reaction Ru(cymene)(chd)* → Ru(chd)* + cymene* on Ru(0001) precovered with 0.6 cymene per nm², 1.59 nm² cell, chd: 1,3-cyclohexadiene, cymene: p-cymene by harmonic transition-state theory on rev-vdW-DF2 (remark: this method missed its lab check on clean surfaces' barriers; the barrier may be too high, as the path starts above the reactants' lowest state; may be too fast, as any rise to the separated fragments isn't counted) -> lg(k_fwd/s⁻¹) at 200 °C 3.4, lg(k_fwd/s⁻¹) at 300 °C 5.1, lg(k_fwd/s⁻¹) at 400 °C 6.3
step Al(acac)_ad → Al_ad + acac_ad on the Mo(110) slab, acac: acetylacetonate by harmonic transition-state theory on rev-vdW-DF2 (remark: this method missed its lab check on barriers; DFT didn't follow the whole path) -> lg(k_fwd/s⁻¹) at 200 °C 5.8, lg(k_fwd/s⁻¹) at 300 °C 7.1, lg(k_fwd/s⁻¹) at 400 °C 8.1, log10 of the backward rate constant in site⁻¹ s⁻¹ at 300 °C and unit coverages 8.4